First-principles data

Within PET-OMat-S (machine-learned potential), Al3N2P in P3m1, #156 is found to have an elastic constant C44 of 67.67 GPa, a Poisson's ratio (Hill average) of 0.267, a Vickers hardness (empirical estimate) of 10.74 GPa, a longitudinal speed of sound in a polycrystal of 8.813 km/s, a transverse speed of sound in a polycrystal of 4.968 km/s and an elastic Debye temperature of 692.2 K.
ordered Hg0.5Zn0.5Te in P3m1, #156 (biaxial ε∥ = -1.5%, (0001) plane) was studied in GGA-PBE, where its strain normal to the (0001) plane equals 0.914 %.
W4NbGe3Si7 in Cm, #8 was studied in PET-OMat-S (machine-learned potential), where its lowest optical phonon at the zone centre (negative if imaginary) equals 97.40 cm⁻¹.
Within rVV10, MoReTe4 in Pm, #6 is found to have a volume of 26.9 Å³/atom.